First-principles data

Task: estimate the r2SCAN meta-GGA result for the (10-10) surface of Pt2Ga2Al [P-3m1] (11.0 Å film).
Answer: surface energy σ 1.62 J m-2